First-principles data

formula	space group	system	method	remark	result
rhombohedral SrPdBi$_{2}$O$_{6}$	No. 146	$\mathrm{Cu_{Pd}}$, site fraction 1/4	DFT-HSE06	doubtful	computed maximum bandgap in the neighbourhood of the Fermi energy 0.998 eV
tetragonal Sr$_{2}$FeO$_{3}$F	No. 107	-	DFT-r2SCAN	-	computed maximum bandgap in the neighbourhood of the Fermi energy 1.965 eV; computed E$_{LUMO}$ − E$_{HOMO}$ 1.965 eV
monoclinic GaAlNSb	No. 9	neutral $\mathrm{V_{N}}$, supercell of 40 atoms	AK13	-	computed maximum bandgap in the neighbourhood of the Fermi energy 0.770 eV; computed E$_{LUMO}$ − E$_{HOMO}$ 0.000 eV
tetragonal K$_{2}$MgCl$_{2}$I$_{2}$	No. 139	$\mathrm{S_{Cl}}$, site fraction 1/10	DFT-HSE06	-	computed maximum bandgap in the neighbourhood of the Fermi energy 2.829 eV; computed E$_{LUMO}$ − E$_{HOMO}$ 1.714 eV; net spin magnetization integrated over the cell 1 μB; largest atomic spin magnetic moment 0.607 μB
monoclinic Cd$_{3}$Hg$_{3}$S$_{2}$Te$_{4}$	No. 6	neutral $\mathrm{V_{Te}}$ (site 2 of 4), supercell of 24 atoms	HISS	-	computed maximum bandgap in the neighbourhood of the Fermi energy 0.981 eV; computed E$_{LUMO}$ − E$_{HOMO}$ 0.981 eV
BaTiP2S8	P-3	Ge substituting for P, 1 in 6	r²SCAN+SOC	-	computed maximum bandgap in the neighbourhood of the Fermi energy 1.029 eV; computed E$_{LUMO}$ − E$_{HOMO}$ 0.000 eV
tetragonal YSc$_{2}$In$_{3}$N$_{6}$	No. 123	$\mathrm{La_{Y}}$, site fraction 1/4	revPBE0	-	computed maximum bandgap in the neighbourhood of the Fermi energy 1.875 eV; computed E$_{LUMO}$ − E$_{HOMO}$ 1.875 eV
monoclinic LaTiNbO$_{6}$	No. 5	$\mathrm{S_{O}}$ (site 2 of 6), site fraction 1/24	SOGGA	doubtful: the cells may differ in a second way, such as a distortion that only some of them made, so their differences needn't come from the stated change	computed maximum bandgap in the neighbourhood of the Fermi energy 2.403 eV; computed E$_{LUMO}$ − E$_{HOMO}$ 2.403 eV